Ba₃Pd₆In₅ intermetallic [Immm] / DFT-r2SCAN / total magnetic moment per atom 0.0 Bohr magnetons per atom
SrPd₃Bi₂ intermetallic [C2/m] / r2SCAN+rVV10 / total magnetic moment per atom 0.0 Bohr magnetons per atom
Mg₂SCl₂ [P3̄m1] / DFT-r2SCAN / total magnetic moment per atom 0.0 Bohr magnetons per atom
LaPtCd intermetallic [Cmcm] / DFT-r2SCAN / total magnetic moment per atom 0.0 Bohr magnetons per atom
Ti₄Re₃Al intermetallic [Pmmm] / DFT-r2SCAN / total magnetic moment per atom 0.0 Bohr magnetons per atom
Mg₃SnO (magnesium tin oxide) [Pm3̄m] / DFT-r2SCAN / total magnetic moment per atom 0.0 Bohr magnetons per atom
CaMgSi (calcium magnesium silicide) [Pnma] / DFT-r2SCAN / total magnetic moment per atom 0.0 Bohr magnetons per atom
double perovskite LiSm₂OsO₆ / DFT-r2SCAN (remark: 4f moments left out) / total magnetic moment per atom 0.0 Bohr magnetons per atom
LiTi₃N₄ (lithium titanium nitride) [Cmmm] / DFT-r2SCAN / total magnetic moment per atom 0.0 Bohr magnetons per atom
Y₂ScS₃ (yttrium scandium sulfide) [P3̄m1] / r2SCAN+rVV10 / total magnetic moment per atom 0.0 Bohr magnetons per atom
La2Be2O5 [C2/c] / DFT-r2SCAN / total magnetic moment per atom 0.0 Bohr magnetons per atom
Cs₆MgS₄ (cesium magnesium sulfide) [P6₃mc] / r2SCAN+rVV10 / total magnetic moment per atom 0.0 Bohr magnetons per atom
ScRh₆SiP₃ [P6̄] / DFT-r2SCAN / total magnetic moment per atom 0.0 Bohr magnetons per atom
1T-PtTe₂ / rev-vdW-DF2 / total magnetic moment per atom 0.0 Bohr magnetons per atom
YHf₃N₄ (yttrium hafnium nitride) [Cmmm] / DFT-r2SCAN / total magnetic moment per atom 0.0 Bohr magnetons per atom
Rb2HgAsBr6 [Fm-3m] / r2SCAN+rVV10 / total magnetic moment per atom 0.0 Bohr magnetons per atom